Calculated properties

DFT-r2SCAN gives Co$_3$Ge$_2$S$_2$ (#166) (remark: doubtful: it includes the strain energy of another functional's geometry) a formation energy per atom of -0.20 eV atom⁻¹.

HSE06@PBE predicts that Va$_\text{Mo}^{0}$ in a sheet of molybdenum sulfide MoS$_2$ (+1.5% in-plane biaxial strain, 36-atom supercell) has an electron affinity (EA) of 5.27 eV.

PET-OMat-S (machine-learned potential) gives Sn$_2$Si$_3$C$_2$Ge$_3$ (#8) an elastic Debye temperature θ$_D$ of 399.0 K.

DFT-PBE predicts that the (111) surface of L12 NbCo3 (Pm-3m) (8.3 Å film) has a DOS within ~0.2 eV of E$_F$ of 1.567 states/eV per atom.